Relaxed structures from a DFT study of a Ga vacancy near the interface of SiO2 on GaN(1-100)

They can include metastable forms and reference structures, such as a clean host or a free molecule. Learned potentials proposed many of the starting structures, and made any amorphous part.

A periodic cell (Ga79H4N80O70Si35, charge -1), relaxed in r2SCAN:
268
Lattice="12.7344 0 0 0 10.3688 0 -0.7418 0.9081 25.2844" pbc="T T T"
Ga 10.808 2.62 0.423
N 10.823 4.601 0.384
Ga 1.488 2.741 0.504
N 1.41 4.696 0.647
N 4.567 4.841 0.615
Ga 1.376 8.081 0.631
N 10.85 9.908 0.632
N 1.466 10.096 0.565
N 7.706 4.603 0.69
Ga 10.976 7.911 0.696
Ga 7.746 7.994 0.709
Ga 4.6 2.878 0.775
Ga 4.55 8.056 0.811
N 4.626 10.008 0.827
Ga 7.727 2.681 0.916
N 7.691 9.959 0.905
N 12.505 2.347 1.28
Ga 12.518 0.392 1.5
Ga 9.351 5.351 1.54
N 2.99 2.238 1.645
Ga 12.447 4.477 1.584
Ga 6.161 5.421 1.647
Ga 2.927 5.491 1.575
N 9.353 7.299 1.633
N 12.576 7.572 1.648
Ga 9.346 0.187 1.721
Ga 2.986 0.293 1.681
N 9.391 2.127 1.694
N 2.92 7.434 1.669
N 6.158 7.362 1.693
Ga 6.148 0.262 1.836
N 6.112 2.203 1.812
N 2.97 4.837 3.419
N 9.346 4.779 3.412
N 12.504 4.983 3.378
N 12.512 10.054 3.375
Ga 9.41 2.828 3.481
Ga 2.932 2.885 3.464
N 6.149 4.808 3.488
Ga 2.931 8.044 3.499
Ga 6.156 8.005 3.526
Ga 9.354 7.969 3.471
Ga 12.53 8.052 3.459
N 9.342 9.915 3.523
N 2.953 9.998 3.49
Ga 6.147 2.862 3.585
N 6.143 9.956 3.614
Ga 1.35 5.449 4.329
Ga 7.774 0.242 4.445
Ga 1.332 0.32 4.364
Ga 4.524 0.269 4.445
Ga 10.947 0.265 4.394
N 4.541 2.222 4.439
N 7.763 2.199 4.431
Ga 7.769 5.423 4.381
Ga 10.941 5.428 4.35
Ga 4.54 5.456 4.388
N 1.363 7.42 4.44
N 4.535 7.403 4.427
N 7.758 7.368 4.427
N 10.949 7.396 4.419
N 10.774 2.127 4.535
N 1.503 2.203 4.47
Ga 1.357 2.872 6.213
Ga 10.942 2.855 6.241
N 1.365 4.828 6.202
N 4.554 4.814 6.235
N 7.759 4.796 6.232
N 10.932 4.812 6.218
N 1.361 9.997 6.221
N 10.95 9.967 6.249
Ga 7.773 2.84 6.255
Ga 4.542 2.858 6.256
Ga 1.372 8.048 6.262
Ga 4.541 8.04 6.263
Ga 7.758 8.026 6.256
Ga 10.951 8.027 6.25
N 4.538 9.991 6.272
N 7.759 9.978 6.278
Ga 6.161 5.443 7.141
Ga 2.949 5.456 7.137
Ga 12.517 5.45 7.147
Ga -0.209 0.262 7.157
Ga 2.938 0.272 7.156
Ga 6.147 0.258 7.152
Ga 9.365 0.261 7.157
N 2.959 2.224 7.172
N 6.159 2.216 7.159
N 9.339 2.213 7.217
N 12.519 2.218 7.172
Ga 9.351 5.436 7.155
N -0.198 7.399 7.221
N 2.956 7.408 7.216
N 6.144 7.396 7.17
N 9.355 7.387 7.172
Ga -0.226 2.856 8.985
Ga 2.961 2.861 8.976
Ga 6.163 2.858 8.984
Ga 9.336 2.854 9.035
N -0.223 4.813 9.001
N 2.953 4.819 8.981
N 6.167 4.812 8.992
N 9.348 4.804 9.009
Ga 6.14 8.036 9.003
Ga 9.365 8.036 8.991
N -0.207 9.988 9.003
N 2.953 9.992 8.996
N 6.141 9.986 8.985
N 9.348 9.99 9.001
Ga -0.183 8.04 9.061
Ga 2.955 8.048 9.06
N 1.369 2.198 9.871
N 4.568 2.205 9.875
Ga 7.763 5.426 9.935
Ga 1.366 5.476 9.91
Ga 4.557 5.461 9.875
N 7.758 7.378 9.87
Ga 1.377 10.603 9.939
Ga 4.548 10.614 9.906
Ga 7.733 10.643 9.876
Ga 10.942 10.629 9.913
N 7.73 2.23 9.966
N 10.93 2.22 9.955
Ga 10.927 5.433 9.951
N 4.549 7.411 9.989
N 10.949 7.387 9.96
N 1.399 7.42 10.091
Ga 1.376 2.889 11.641
Ga 7.769 8.053 11.649
Ga 4.553 2.865 11.667
N 4.561 4.823 11.685
N 1.357 4.851 11.726
N 4.529 9.978 11.733
N 7.717 9.998 11.682
N 10.945 9.972 11.736
Ga 7.709 2.852 11.819
Ga 10.938 2.866 11.784
N 7.782 4.795 11.804
N 10.905 4.814 11.81
Ga 4.573 8.043 11.847
Ga 10.953 8.023 11.776
N 1.384 9.952 11.77
Ga 1.407 8.03 12.015
N 2.95 2.246 12.528
N -0.163 2.164 12.62
N 6.247 7.353 12.621
Ga 9.321 10.602 12.599
N 6.086 2.158 12.733
N 9.334 2.167 12.654
Ga 2.981 5.431 12.654
Ga 6.145 5.396 12.658
N 9.317 7.438 12.66
Ga -0.205 10.562 12.701
Ga 2.959 10.633 12.724
Ga 6.13 10.564 12.671
Ga -0.218 5.384 12.757
Ga 9.34 5.455 12.811
N -0.247 7.338 12.916
N 3.1 7.384 13.118
H 9.361 2.442 13.638
Si 0.036 2.774 14.248
Si 2.894 2.883 14.167
O 5.993 4.429 14.195
O 2.884 4.47 14.161
O 6.091 9.557 14.201
O 9.161 9.794 14.2
H 2.889 10.306 14.203
Si 5.756 2.856 14.334
O -0.198 4.355 14.266
Si 6.371 7.984 14.265
Si 9.216 8.198 14.264
O -0.226 9.629 14.282
Si 12.148 8.088 14.519
O 9.467 5.033 14.588
O 1.508 2.321 14.793
O 4.271 2.377 14.835
Si 3.63 7.488 14.891
O 7.828 7.618 14.904
O 5.211 7.094 14.962
O 10.602 7.77 14.954
O 11.656 1.922 15.054
O 6.674 2.163 15.435
O 3.675 8.926 15.688
O 0.162 7.385 15.761
O 2.852 6.453 15.857
Si 9.37 4.708 16.159
O 7.906 4.145 16.523
Si 11.371 2.283 16.598
O 10.38 3.525 16.601
Si 7.28 2.705 16.825
O 8.261 1.482 17.13
O 9.649 5.872 17.241
O 0.038 2.712 17.266
Si 3.901 9.172 17.291
O 10.785 1.019 17.414
Si 0.1 7.599 17.38
Si 2.788 6.421 17.488
O 0.412 9.178 17.565
O 2.808 10.309 17.669
O 1.245 6.596 17.943
O 3.634 7.717 17.971
O 5.298 9.631 17.998
O 6.312 2.946 18.077
Si 9.363 1.065 18.193
O 3.42 5.101 18.169
O 11.484 7.316 18.201
Si 1.445 9.993 18.488
Si 10.129 6.54 18.627
Si 0.433 2.503 18.818
O 9.02 10.006 18.783
O 0.819 0.966 19.081
O 1.642 3.471 19.123
O 8.922 7.494 19.114
O 9.409 2.213 19.335
Si 3.111 4.014 19.345
O 4.152 2.79 19.358
Si 5.739 2.551 19.525
Si 5.629 9.838 19.603
O 1.829 8.996 19.674
O 6.045 1.009 19.849
O 11.941 2.924 19.757
Si 8.551 8.882 19.828
O 10.447 5.61 19.938
O 6.938 8.968 20.044
Si 10.594 2.37 20.436
O 4.306 9.543 20.512
O 6.38 3.414 20.741
O 3.16 4.638 20.823
O 3.322 7.193 20.836
Si 2.916 8.736 20.822
O 10.897 0.884 20.963
O 8.172 5.318 21.145
O 5.493 5.821 21.226
O 9.438 9.062 21.184
Si 9.774 5.077 21.329
O 10.093 3.492 21.472
Si 6.7 4.78 21.549
Si 3.892 5.876 21.521
O 12.072 8.936 21.761
Si 10.729 9.864 21.782
O 2.067 9.056 22.144
O 10.357 5.754 22.711
Si 0.59 9.24 22.793
O 3.469 5.82 23.089
O 0.34 10.837 23.068
O 6.716 4.661 23.168
O 10.529 10.337 23.302
O 8.18 10.924 23.807
O 2.673 11.167 23.81
O 8.279 6.598 23.928
O 5.433 11.035 23.878
Si 9.886 6.439 24.125
O 5.63 6.802 24.097
Si 1.146 1.255 24.199
O 9.976 2.524 24.189
O 0.945 2.836 24.182
Si 6.907 5.851 24.249
O 0.554 8.426 24.179
Si 9.711 0.948 24.253
Si 4.039 6.63 24.362
O 10.461 7.887 24.412
Si 6.863 1.121 24.541
Si 4.042 1.269 24.494
O 4.076 2.867 24.523
O 3.498 8.117 24.512
H 7.024 8.68 24.491
O 6.978 2.696 24.642
H 0.531 6.086 25.04

A periodic cell (Ga79H4N80O70Si35, charge -1), relaxed in r2SCAN:
268
Lattice="12.7344 0 0 0 10.3688 0 -0.7418 0.9081 25.2844" pbc="T T T"
N 10.778 4.53 0.309
Ga 10.786 2.558 0.398
Ga 1.542 2.692 0.48
N 1.476 4.647 0.526
N 4.589 4.804 0.601
N 1.445 9.978 0.621
N 7.708 4.582 0.665
Ga 1.385 7.938 0.716
Ga 7.743 7.975 0.734
N 10.911 9.78 0.699
Ga 4.618 2.837 0.767
Ga 10.975 7.776 0.837
Ga 4.555 8.032 0.83
N 4.636 9.978 0.848
Ga 7.74 2.651 0.895
N 7.705 9.937 0.926
N 12.522 2.368 1.245
Ga 12.459 4.434 1.37
Ga 12.537 0.396 1.537
Ga 9.337 5.306 1.528
Ga 2.951 5.437 1.55
N 3.009 2.205 1.641
Ga 6.17 5.403 1.642
Ga 9.364 0.161 1.742
Ga 2.995 0.262 1.704
N 9.4 2.099 1.684
N 6.155 7.344 1.708
N 9.324 7.258 1.684
N 2.932 7.386 1.709
N 6.13 2.188 1.799
Ga 6.16 0.249 1.852
N 12.537 7.131 1.976
N 12.509 5.692 2.808
N 2.959 4.835 3.392
N 9.377 4.783 3.392
N 12.536 10.083 3.379
Ga 9.441 2.814 3.499
Ga 2.92 2.863 3.482
N 6.16 4.808 3.477
Ga 6.159 8.008 3.542
Ga 9.335 8.011 3.51
Ga 2.956 8.073 3.529
N 9.357 9.943 3.546
N 2.971 10.005 3.506
Ga 6.161 2.857 3.581
Ga 12.531 8.176 3.594
N 6.155 9.956 3.628
Ga 1.372 5.574 4.244
Ga 10.945 5.569 4.248
Ga 1.359 0.392 4.381
Ga 10.968 0.352 4.4
N 1.45 2.25 4.413
N 4.559 2.24 4.425
N 7.771 2.222 4.417
Ga 7.782 5.429 4.371
Ga 4.544 5.457 4.374
N 4.543 7.404 4.439
N 7.757 7.375 4.442
Ga 4.538 0.294 4.454
Ga 7.782 0.272 4.454
N 10.883 2.206 4.459
N 1.385 7.493 4.48
N 10.931 7.485 4.467
Ga 1.356 2.896 6.144
N 1.345 4.877 6.105
N 10.969 4.869 6.11
Ga 4.546 2.874 6.243
Ga 7.785 2.86 6.243
Ga 10.957 2.887 6.171
N 4.557 4.834 6.219
N 7.771 4.82 6.218
N 1.367 10.037 6.232
Ga 1.387 8.101 6.301
Ga 4.547 8.063 6.272
Ga 7.76 8.053 6.269
Ga 10.946 8.089 6.293
N 4.543 10.013 6.278
N 7.768 10.005 6.284
N 10.961 10.021 6.251
Ga 2.939 5.479 7.098
Ga 6.167 5.464 7.127
Ga 9.378 5.464 7.111
Ga 12.523 5.49 7.103
Ga -0.201 0.32 7.159
Ga 2.942 0.316 7.157
Ga 6.154 0.286 7.154
Ga 9.377 0.31 7.156
N 6.167 2.241 7.15
N -0.208 2.27 7.153
N 2.957 2.265 7.158
N 9.358 2.259 7.201
N -0.194 7.438 7.228
N 2.965 7.43 7.224
N 6.148 7.418 7.174
N 9.357 7.415 7.182
Ga -0.22 2.892 8.961
Ga 2.963 2.889 8.958
Ga 6.169 2.883 8.973
Ga 9.346 2.885 9.014
N 2.947 4.85 8.95
N 6.171 4.838 8.977
N 9.365 4.837 8.974
N -0.218 4.851 8.965
Ga 6.143 8.062 9.005
Ga 9.367 8.068 8.996
N -0.202 10.023 9.004
N 2.958 10.021 8.996
N 6.147 10.012 8.987
N 9.355 10.022 8.998
Ga -0.178 8.076 9.066
Ga 2.962 8.077 9.065
N 1.372 2.231 9.863
N 4.571 2.234 9.867
N 10.939 2.253 9.945
Ga 1.367 5.505 9.891
Ga 4.556 5.486 9.854
Ga 7.774 5.452 9.91
Ga 10.936 5.463 9.931
N 7.762 7.405 9.87
Ga 1.382 10.635 9.938
Ga 4.552 10.643 9.903
Ga 7.74 10.673 9.872
Ga 10.948 10.663 9.911
N 7.739 2.259 9.955
N 4.553 7.435 9.991
N 10.953 7.417 9.96
N 1.404 7.449 10.092
Ga 1.379 2.914 11.632
Ga 7.771 8.078 11.648
Ga 4.556 2.889 11.657
N 4.562 4.848 11.668
N 1.358 4.878 11.71
N 4.533 10.003 11.732
N 7.722 10.024 11.68
N 10.949 10 11.736
Ga 7.715 2.877 11.805
Ga 10.944 2.893 11.772
N 7.788 4.821 11.781
N 10.909 4.842 11.795
Ga 4.576 8.069 11.847
Ga 10.955 8.05 11.775
N 1.389 9.979 11.772
Ga 1.41 8.057 12.014
N 2.954 2.272 12.524
N -0.159 2.19 12.617
N 9.339 2.195 12.646
Ga 6.15 5.419 12.638
Ga 2.983 5.457 12.636
N 6.25 7.376 12.62
Ga 9.325 10.629 12.597
N 6.092 2.183 12.725
Ga -0.215 5.408 12.745
N 9.319 7.461 12.659
Ga -0.202 10.587 12.701
Ga 6.134 10.588 12.668
Ga 2.965 10.659 12.724
Ga 9.34 5.478 12.795
N -0.244 7.362 12.915
N 3.102 7.407 13.12
H 9.364 2.478 13.628
O 2.888 4.501 14.146
Si 0.04 2.802 14.245
Si 2.9 2.914 14.16
O 6.008 4.454 14.18
O 6.09 9.578 14.199
O 9.167 9.817 14.199
H 2.904 10.334 14.205
Si 5.766 2.882 14.324
O -0.205 4.382 14.259
Si 6.371 8.005 14.264
Si 9.217 8.221 14.261
O -0.225 9.65 14.283
Si 12.149 8.109 14.518
O 9.432 5.029 14.573
O 1.514 2.358 14.794
O 4.279 2.414 14.83
Si 3.629 7.499 14.895
O 7.83 7.643 14.903
O 5.213 7.116 14.965
O 10.603 7.787 14.952
O 11.669 1.939 15.055
O 6.681 2.181 15.427
O 3.667 8.932 15.705
O 0.161 7.407 15.763
O 2.856 6.459 15.861
Si 9.344 4.71 16.143
O 7.884 4.16 16.548
Si 11.356 2.292 16.594
O 10.343 3.515 16.582
Si 7.269 2.71 16.829
O 8.254 1.491 17.148
O 9.651 5.877 17.215
O 0.003 2.746 17.286
Si 3.887 9.167 17.308
O 10.777 1.023 17.41
Si 0.091 7.598 17.383
Si 2.774 6.416 17.491
O 0.412 9.17 17.596
O 2.802 10.309 17.696
O 1.227 6.582 17.941
O 3.602 7.717 17.99
O 5.28 9.611 18.032
O 6.292 2.922 18.081
Si 9.36 1.05 18.197
O 3.407 5.096 18.175
O 11.471 7.316 18.202
Si 1.439 9.998 18.512
Si 10.117 6.528 18.609
Si 0.409 2.514 18.83
O 9.016 9.979 18.762
O 0.803 0.978 19.076
O 1.615 3.486 19.139
O 8.903 7.469 19.108
O 4.123 2.764 19.336
Si 3.097 4.001 19.342
O 9.41 2.159 19.377
Si 5.709 2.53 19.524
Si 5.61 9.816 19.636
O 1.81 9.036 19.73
O 11.928 2.904 19.794
Si 8.544 8.864 19.815
O 6.007 0.993 19.878
O 10.434 5.581 19.91
O 6.936 8.962 20.059
Si 10.59 2.337 20.478
O 4.298 9.5 20.564
O 6.344 3.404 20.738
O 3.177 4.597 20.831
O 3.298 7.147 20.793
Si 2.898 8.694 20.851
O 10.913 0.86 21.034
O 8.16 5.295 21.123
O 5.49 5.819 21.233
O 9.445 9.034 21.165
Si 9.763 5.064 21.307
O 10.082 3.481 21.493
Si 6.689 4.765 21.54
Si 3.885 5.855 21.512
O 12.063 8.846 21.784
Si 10.737 9.806 21.794
O 2.045 8.91 22.201
O 10.345 5.779 22.674
Si 0.567 9.123 22.841
O 3.454 5.818 23.08
O 0.336 10.717 23.112
O 6.727 4.65 23.162
O 10.532 10.201 23.333
O 2.676 11.068 23.848
O 8.267 6.626 23.895
O 8.204 10.838 23.863
O 5.447 10.99 23.9
Si 9.867 6.42 24.106
O 5.624 6.794 24.076
Si 1.143 1.13 24.241
O 10.04 2.379 24.226
O 0.933 2.706 24.201
Si 6.908 5.852 24.231
O 0.508 8.328 24.252
Si 9.747 11.178 24.306
Si 4.04 6.608 24.358
Si 4.046 1.216 24.507
O 4.063 2.814 24.511
O 10.495 7.821 24.523
O 3.481 8.086 24.54
H 7.018 8.642 24.521
Si 6.882 1.078 24.557
O 7.009 2.656 24.619
H 0.674 6.006 24.895

A periodic cell (Ga79H4N80O70Si35, charge -1), relaxed in r2SCAN:
268
Lattice="12.7344 0 0 0 10.3688 0 -0.7418 0.9081 25.2844" pbc="T T T"
Ga 1.427 2.777 0.444
N 10.844 4.793 0.441
N 1.531 10.011 0.512
N 1.363 4.721 0.598
N 4.556 4.848 0.596
Ga 1.42 8.025 0.577
N 12.323 1.901 0.724
N 7.685 4.65 0.702
Ga 10.921 7.886 0.687
Ga 7.74 8.063 0.683
N 10.862 9.833 0.709
Ga 4.553 2.883 0.783
Ga 4.544 8.071 0.81
N 4.666 10.024 0.791
Ga 10.774 2.957 0.863
N 7.744 10.044 0.882
Ga 7.682 2.759 1.019
Ga 12.572 0.095 1.499
Ga 12.515 5.451 1.531
N 2.898 2.233 1.612
Ga 9.275 5.426 1.605
Ga 2.938 5.452 1.585
N 9.314 7.346 1.643
N 12.57 7.42 1.55
Ga 3.002 0.282 1.667
Ga 6.133 5.452 1.661
N 2.92 7.399 1.655
N 6.167 7.398 1.665
Ga 9.364 0.211 1.78
Ga 6.161 0.279 1.839
N 6.063 2.219 1.833
N 9.357 2.165 1.772
N 12.479 4.903 3.304
N 2.954 4.798 3.405
N 9.309 4.779 3.428
Ga 12.53 7.971 3.439
N 12.537 9.964 3.355
Ga 2.87 2.837 3.489
N 6.127 4.816 3.484
Ga 2.92 8.013 3.498
Ga 6.147 8.007 3.529
Ga 9.344 7.98 3.508
N 9.341 9.921 3.546
N 2.97 9.96 3.453
Ga 9.377 2.826 3.618
Ga 6.106 2.865 3.622
N 6.147 9.953 3.6
Ga 1.286 5.362 4.301
Ga 10.974 5.371 4.322
Ga 1.354 0.295 4.366
Ga 4.515 0.258 4.438
Ga 10.972 0.28 4.393
N 1.442 2.146 4.431
N 4.514 2.205 4.43
N 7.712 2.196 4.449
Ga 4.506 5.433 4.391
Ga 7.743 5.422 4.404
N 1.359 7.363 4.415
N 4.529 7.381 4.412
N 7.741 7.366 4.428
N 10.939 7.366 4.396
Ga 7.763 0.244 4.465
N 10.83 2.129 4.491
Ga 1.331 2.809 6.161
Ga 10.94 2.808 6.208
N 1.346 4.779 6.185
N 4.537 4.786 6.23
N 7.739 4.778 6.239
N 10.919 4.779 6.202
Ga 1.357 8.002 6.241
Ga 10.947 7.998 6.233
N 1.354 9.945 6.213
N 10.948 9.938 6.234
Ga 4.509 2.825 6.255
Ga 7.75 2.819 6.281
Ga 4.525 8.013 6.258
Ga 7.744 8.01 6.266
N 4.528 9.964 6.259
N 7.746 9.96 6.283
Ga 2.92 5.414 7.123
Ga 6.138 5.418 7.144
Ga 9.349 5.407 7.144
Ga 12.504 5.405 7.132
Ga 2.921 10.613 7.146
Ga 9.366 10.613 7.149
Ga 12.521 10.599 7.148
N 2.936 2.191 7.173
N 6.131 2.192 7.166
N 9.326 2.192 7.218
N 12.507 2.179 7.172
N -0.21 7.359 7.209
N 2.942 7.37 7.203
N 6.127 7.372 7.168
N 9.347 7.362 7.161
Ga 6.129 10.607 7.153
Ga -0.237 2.825 8.973
Ga 2.942 2.829 8.967
Ga 6.143 2.832 8.988
Ga 9.324 2.828 9.028
N -0.237 4.783 8.997
N 2.937 4.789 8.976
N 6.15 4.787 8.995
N 9.336 4.78 9.005
Ga -0.195 8.008 9.045
Ga 2.94 8.017 9.047
Ga 6.124 8.011 9.001
Ga 9.356 8.011 8.98
N -0.218 9.955 8.998
N 2.941 9.961 8.99
N 6.127 9.96 8.984
N 9.339 9.965 8.993
N 1.353 2.169 9.876
N 4.55 2.179 9.881
Ga 1.352 5.445 9.903
Ga 4.538 5.433 9.871
Ga 7.751 5.401 9.929
Ga 10.915 5.404 9.945
N 7.747 7.354 9.863
Ga 1.365 10.575 9.93
Ga 4.531 10.589 9.902
Ga 7.723 10.62 9.867
Ga 10.933 10.604 9.904
N 7.716 2.206 9.967
N 10.918 2.194 9.955
N 4.533 7.384 9.986
N 10.938 7.359 9.954
N 1.386 7.39 10.085
Ga 1.362 2.863 11.64
Ga 7.758 8.03 11.64
Ga 4.537 2.84 11.667
N 1.345 4.827 11.725
N 4.547 4.799 11.686
N 10.934 9.949 11.731
N 4.515 9.954 11.732
N 7.706 9.974 11.675
Ga 7.696 2.829 11.815
Ga 10.926 2.843 11.779
N 7.771 4.773 11.804
N 10.891 4.792 11.812
Ga 4.56 8.019 11.84
Ga 10.942 8.001 11.766
N 1.372 9.928 11.766
Ga 1.394 8.007 12.003
N 2.936 2.224 12.535
N -0.179 2.142 12.63
N 6.237 7.33 12.618
Ga 9.31 10.579 12.589
N 6.074 2.134 12.736
N 9.321 2.144 12.653
Ga 2.967 5.406 12.654
Ga 6.132 5.372 12.654
N 9.307 7.419 12.656
Ga -0.217 10.54 12.694
Ga 6.118 10.54 12.663
Ga 2.945 10.609 12.721
Ga -0.23 5.365 12.751
Ga 9.327 5.437 12.808
N -0.258 7.319 12.916
N 3.09 7.361 13.119
H 9.347 2.414 13.638
Si 2.882 2.862 14.172
O 5.985 4.405 14.195
O 2.876 4.45 14.166
O 6.082 9.537 14.197
O 9.152 9.776 14.195
H 2.867 10.286 14.2
Si 0.024 2.762 14.252
Si 5.745 2.832 14.334
O -0.205 4.344 14.266
Si 6.362 7.964 14.258
Si 9.206 8.18 14.257
O -0.242 9.616 14.282
Si 12.136 8.073 14.514
O 9.443 5.054 14.603
O 1.494 2.306 14.803
O 4.261 2.357 14.842
Si 3.623 7.471 14.884
O 7.819 7.602 14.902
O 5.204 7.076 14.963
O 10.591 7.754 14.955
O 11.636 1.939 15.08
O 6.667 2.146 15.443
O 3.673 8.912 15.682
O 0.151 7.38 15.766
O 2.847 6.445 15.864
Si 9.335 4.737 16.171
O 7.88 4.147 16.529
Si 11.358 2.336 16.613
O 10.362 3.573 16.628
Si 7.261 2.706 16.828
O 8.248 1.493 17.172
O 0.022 2.784 17.277
O 9.576 5.901 17.274
Si 3.893 9.172 17.279
Si 0.091 7.594 17.38
O 10.785 1.081 17.457
Si 2.784 6.425 17.493
O 0.384 9.177 17.574
O 2.793 10.309 17.646
O 1.243 6.605 17.953
O 3.626 7.725 17.975
O 5.287 9.638 17.999
O 6.285 2.949 18.077
Si 9.362 1.099 18.229
O 3.414 5.106 18.185
O 11.484 7.282 18.212
Si 1.428 10.014 18.466
Si 10.118 6.538 18.65
Si 0.416 2.539 18.821
O 9.059 10.034 18.832
O 0.803 0.996 19.044
O 1.617 3.505 19.164
O 8.968 7.524 19.211
O 4.115 2.764 19.333
O 9.39 2.241 19.384
Si 3.102 4.013 19.351
Si 5.703 2.551 19.517
Si 5.627 9.841 19.6
O 1.813 9.046 19.675
O 11.929 2.95 19.776
O 6.023 1.016 19.861
O 10.428 5.571 19.946
Si 8.567 8.924 19.88
O 6.949 8.995 20.053
Si 10.592 2.392 20.462
O 4.314 9.511 20.515
O 6.321 3.437 20.734
O 3.203 4.608 20.84
O 3.273 7.163 20.759
Si 2.911 8.719 20.789
O 10.915 0.912 20.99
O 8.158 5.289 21.166
O 5.493 5.882 21.182
Si 9.759 5.067 21.346
O 9.409 9.142 21.272
O 10.1 3.483 21.55
Si 6.658 4.803 21.532
Si 3.891 5.893 21.49
O 12.06 8.947 21.759
Si 10.744 9.906 21.819
O 2.083 8.993 22.136
O 10.339 5.766 22.723
Si 0.609 9.209 22.766
O 0.43 10.815 23.036
O 3.48 5.867 23.063
O 6.615 4.7 23.151
O 10.649 10.433 23.349
O 2.771 11.182 23.758
O 8.423 0.993 23.87
O 8.234 6.582 23.899
O 5.575 11.171 23.864
Si 9.833 6.489 24.102
O 5.62 6.865 24.123
O 0.526 8.365 24.132
Si 1.236 1.234 24.167
O 1.016 2.816 24.168
Si 6.858 5.86 24.253
O 10.366 7.963 24.34
Si 9.954 1.006 24.41
Si 4.026 6.662 24.354
Si 4.124 1.307 24.471
O 4.108 2.904 24.525
O 3.472 8.144 24.505
H 7.124 8.804 24.451
Si 6.975 1.304 24.567
O 10.739 2.547 24.644
O 7.03 2.877 24.701
H 0.632 6.047 24.947
